Simulation summary

r2SCAN predicts that LiAgSnSbAs (Pmm2) has a theoretical band gap of 0.00 eV.
HSE06@PBE predicts that ferroelectric orthorhombic HfO$_2$ (010) (5.1 Å film) has a theoretical band gap of 5.17 eV. In experiments on bulk HfO2 (phase not stated), the band gap is 5.8 eV.
WC predicts that Ru2CoCu (Pmmm) (remark: doubtful) has a theoretical band gap of 0.00 eV.
HSEsol predicts that a free-standing 2D crystal of AgCuI$_2$ (P2$_1$/m, monoclinic) (1 layer) has a theoretical band gap of 2.97 eV.